## cubic Be₃HgS₄ (P-43m, No. 215)
GGA-PBEsol results
static k value: 9.8